First-principles data

Q: What does HSE06+D3(BJ) give for a neutral oxygen interstitial in monoclinic AlGa2Te3 [C2/m, monoclinic] (36-atom cell)?
A: The theoretical largest eigenvalue gap in the neighborhood of the Fermi level is 1.966 eV and the theoretical E_LUMO − E_HOMO is 1.966 eV.